[DFT (LDA)] AlGaPb6Zr10 (P-31m, No. 162): density of states within about 0.4 eV of the Fermi level = 0.640 states/eV per atom